compound	case	method	remark	mean ICOHP per S-Ti bond, added S with 2 Ti neighbors [eV]	mean ICOBI per S–Ti bond, added S with 2 Ti neighbours
initially bare TiN(100), after adsorbing 5.6 S per nm²	0.71 nm² cell	r2SCAN+rVV10	a rebuilt layer, which a real surface needn't reach; from a provisional projection	-4.00	0.98